Computed values

r²SCAN+rVV10 shifted to the HSE06 gap run on C5H10N3O4P [P-1, No. 2] finished: direct absorption edge (α = 1 μm⁻¹) = 4.32 eV, computed absorption onset energy minus bandgap = 0.08 eV, direct absorption edge (α = 10 μm⁻¹) = 4.33 eV, direct absorption coefficient at 589 nm = 0.00 per μm, theoretical maximum power conversion efficiency of a 0.5 μm thick solar cell from direct absorption = 0.0 %
r²SCAN run on Ti5Zn6In [Immm, No. 71] finished: shortest Ti–Zn bond length = 2.72 Å, shortest Zn–In bond length = 2.81 Å
r²SCAN run on CaCuAl [Pnma, No. 62] finished: elastic stiffness constant C44 = 58.2 GPa, elastic stiffness constant C55 = 27.4 GPa, elastic stiffness constant C66 = 35.7 GPa
r²SCAN run on Zr5Ru4Pt [P4/mmm, No. 123] finished: interband contribution to ε2 at 0.5 eV = 67, interband contribution to ε2 at 0.75 eV = 42, interband contribution to ε2 at 1 eV = 34, interband contribution to ε2 at 1.25 eV = 28, interband contribution to ε2 at 1.5 eV = 23, interband contribution to ε2 at 2 eV = 17
r²SCAN run on GdY2PdPt2In3 [Amm2, No. 38] finished: density of states at the Fermi energy = 0.69 per eV per atom
r²SCAN run on EuSc2O4 [Fd-3m, No. 227] finished: mean Bader atomic volume of europium = 20.2 Å^3, mean Bader atomic volume of scandium = 8.7 Å^3, mean Bader atomic volume of oxygen = 15.0 Å^3
r²SCAN run on TaVRu [P4/nmm, No. 129] finished: net magnetization = 0.12 Bohr magnetons per atom
r²SCAN+rVV10 run on Y5CuTe4 [I4/m] finished: formation energy from the elements = -1.30 eV atom⁻¹
r²SCAN+rVV10 run on Sc5Te8 [C2/m, No. 12] finished: B0 = 39 GPa
r²SCAN run on Y2Ni5Ge3 [Cmc21, No. 36] finished: 4p orbital population per Ge atom (occupied states) = 3.2, DOS-weighted average of E − EF over occupied Ge 4p states = -3.63 eV
r²SCAN run on La2PtCuGe2 [P-6m2, No. 187] finished: small-sphere absorption in water over the 400–700 nm range = 20 μm²/μm³, small-sphere absorption in water over the 700–1350 nm range = 6.0 μm²/μm³
r²SCAN run on LaYMg6 [P-6m2] finished: spectral width of the hyperbolic regime = 0.00 eV, mean interband ε″ (800–2500 nm) = 42
HSE run on RbK2NpS4 [P2/m, No. 10] finished: computed E_gap = 1.56 eV
r²SCAN+U run on LiAc3Fe2O9 [P-3m1, No. 164] finished: 3d orbital population per Fe atom (occupied states) = 5.6, DOS-weighted average of E − EF over occupied Fe 3d states = -6.09 eV, 6d orbital population per Ac atom (occupied states) = 1.0, DOS-weighted average of E − EF over occupied Ac 6d states = -3.32 eV, 5f orbital population per Ac atom (occupied states) = 0.4, DOS-weighted average of E − EF over occupied Ac 5f states = -2.95 eV
r²SCAN run on BaCu3As2 [C2/m] finished: mean net atomic charge of Ba from Bader analysis = 1.30 e, mean net atomic charge of Cu from Bader analysis = 0.14 e, mean net atomic charge of As from Bader analysis = -0.87 e
HSE run on K9Fe2O7 [P213] finished: computed E_gap = 3.08 eV
r²SCAN run on cubic GeV4S8 finished: net magnetization = 0.00 Bohr magnetons per atom
r²SCAN run on RbSbO2 [C2/c] finished: elastic stiffness constant C44 = 15.9 GPa, elastic stiffness constant C55 = 35.7 GPa, elastic stiffness constant C66 = 12.3 GPa, elastic stiffness constant C15 = -5.4 GPa, elastic stiffness constant C25 = 1.2 GPa, elastic stiffness constant C35 = -13.1 GPa
r²SCAN+rVV10 run on La6Ge3SeS2 [C2/m, No. 12] finished: 5d orbital population per La atom (occupied states) = 2.0, 4f orbital population per La atom (occupied states) = 0.1, DOS-weighted average of E − EF over occupied La 4f states = -1.42 eV, 4s orbital population per Ge atom (occupied states) = 1.4, DOS-weighted average of E − EF over occupied Ge 4s states = -7.12 eV, 4p orbital population per Ge atom (occupied states) = 3.1
r²SCAN run on LaNi4Rh [Cmmm, No. 65] finished: smallest nickel–nickel separation d_min = 2.42 Å, shortest Ni–Rh bond length = 2.57 Å, shortest La–Ni bond length = 2.88 Å
HSE run on Sr6Sb2O11 [P1] finished: computed smallest valence-to-conduction band separation at the same k-point = 4.38 eV, computed band gap in the presence of spin-orbit coupling = 4.31 eV, computed direct gap Eg,dir with spin-orbit coupling included = 4.38 eV
r²SCAN run on Ca2AlO3F [P4/nmm, No. 129] finished: mean Bader atomic volume of calcium = 11.5 Å^3, mean Bader atomic volume of aluminum = 3.2 Å^3, mean Bader atomic volume of oxygen = 13.4 Å^3, mean Bader atomic volume of fluorine = 14.9 Å^3
r²SCAN run on CaNiAuSi2 [I-4m2] finished: Fermi-level density of states g(EF) in the presence of SOC = 0.50 per eV per atom
r²SCAN run on CaPd3Si2 [Imma] finished: elastic stiffness constant C44 = 51.7 GPa, elastic stiffness constant C55 = 62.8 GPa, elastic stiffness constant C66 = 53.1 GPa
HSE run on Pb5ZnGa6S15 [Ama2, No. 40] finished: computed E_gap = 3.10 eV [experiment: band gap = 2.32 eV (orthorhombic)]
r²SCAN+rVV10 run on TlMgSbCl6 [P312] finished: cell volume per atom = 29.5 Å3/atom
r²SCAN run on Ca2Te2O7 [Cm, No. 8] finished: mean Bader atomic volume of calcium = 12.3 Å^3, mean Bader atomic volume of tellurium = 14.7 Å^3, mean Bader atomic volume of oxygen = 15.1 Å^3
r²SCAN run on Ba2NiPdIn4 [Amm2, No. 38] finished: mean Bader atomic volume of barium = 28.8 Å^3, mean Bader atomic volume of nickel = 19.1 Å^3, mean Bader atomic volume of palladium = 24.4 Å^3, mean Bader atomic volume of indium = 28.2 Å^3
r²SCAN+rVV10 run on PdSnTe3 [P21/m, No. 11] finished: interband contribution to ε2 at 0.5 eV = 40, interband contribution to ε2 at 0.75 eV = 36, interband contribution to ε2 at 1 eV = 34, interband contribution to ε2 at 1.25 eV = 29, interband contribution to ε2 at 1.5 eV = 25, interband contribution to ε2 at 2 eV = 25
r²SCAN run on YSc2Se4 [Cmcm] finished: mean Bader atomic volume of yttrium = 15.7 Å^3, mean Bader atomic volume of scandium = 11.1 Å^3, mean Bader atomic volume of selenium = 31.3 Å^3
r²SCAN run on Ba2CuAu [Pmc21] finished: Re(ε) at 633 nm = -5.8, dielectric loss factor ε″ at 633 nm wavelength = 12
r²SCAN run on TiAg9 [C2/m, No. 12] finished: mean net atomic charge of Ti from Bader analysis = 1.36 e, mean net atomic charge of Ag from Bader analysis = -0.15 e